Calculated properties

tetragonal BaMn$_{2}$CmO$_{6}$ (P4/mmm, #123) by r2SCAN+U -> M$_{tot}$ 0.00 μB per formula unit, electron spin polarisation at ε$_{F}$ 100 %
Ni3Zn (Cmmm) by r2SCAN -> real part of the dielectric function at 633 nm -11, ε$_{2}$ at 633 nm 19
Mg4PdBi (C2/c) by r2SCAN -> formation enthalpy -0.34 eV atom⁻¹
U3Pt4 (R-3) by r2SCAN -> smallest platinum–platinum separation d$_{min}$ 2.85 angstrom, d$_{NN}$(U–Pt) 2.85 angstrom
trigonal TlV(SO$_{4}$)$_{2}$ (P$\bar{3}$, #147) by r2SCAN+U -> average volume per atom 14.2 Å³ per atom
orthorhombic Cs$_{2}$NiAs$_{2}$ (Cmcm, #63) by r2SCAN+rVV10 -> formation enthalpy -0.56 eV atom⁻¹
rhombohedral Zr$_{2}$ZnGa$_{3}$ (R$\bar{3}$m, #166) by r2SCAN -> n(Ga 4p) per atom summed over filled states 2.5, Ga 4p-band center vs. E$_{F}$ (occupied states) -3.80 eV
monoclinic SrPdSn (C2/m, #12) by r2SCAN -> bare Drude plasma energy 3.61 eV, minimum unscreened ħω_p over polarizations 2.40 eV, lowest plasmon energy ħω_pl 11.26 eV, quasi-static Q$_{LSPR}$ (−ε$_{1}$/ε$_{2}$) at 633 nm 0.43, opaque-surface solar absorptance α$_{sol}$ 45 %, daylight transmission at 10 nm thickness 39 %
trigonal Sc$_{2}$Au$_{3}$In (P$\bar{3}$m1, #164) by r2SCAN -> C11 170 GPa, C12 94.0 GPa, C13 71.3 GPa, C33 158 GPa, C44 22.8 GPa, C14 15.1 GPa
tetragonal SrAu$_{2}$Ge$_{2}$ (I4/mmm, #139) by r2SCAN -> wavelength of the reflectance dip 620 nm, reflectance R(λ$_{dip}$) 42 %
orthorhombic Li$_{4}$SrYb$_{2}$P$_{4}$ (Immm, #71) by r2SCAN -> magnitude of the spin contribution to the ytterbium magnetic moment in the presence of SOC 0.10 Bohr magnetons, net spin magnetic moment including spin–orbit interaction 0.20 μB per formula unit
NASICON-type MnTi$_{4}$(PO$_{4}$)$_{6}$ by r2SCAN+U -> net spin moment 0.14 μB per atom